Simulation summary

Q: What does r2SCAN give for the 12 O atoms (those within 4 Å of the defect) at an O vacancy (charge +2; the missing O was bonded to 1 In, 1 Ga and 2 Zn; nearest metals In at 2.4 Å, Zn at 2.4 Å, Ga at 2.6 Å, Zn at 3.0 Å and Zn at 3.2 Å) in a-InGaZnO4 cooled at a rate of 270 × 10¹² K/s (remark: not checked against measurements; a learned potential made the glass; without the cell's charged background, about 0.2 eV higher per unit of positive charge)?
A: The mean initial-state O 1s binding-energy shift (relative to the same atoms without the defect) is 0.08 eV.